Simulation summary

| formula | symmetry | method | conduction-band effective mass [m_0] |
|---|---|---|---|
| Na2ScPSe2S2 | P2/m | DFT-r2SCAN | 0.28 |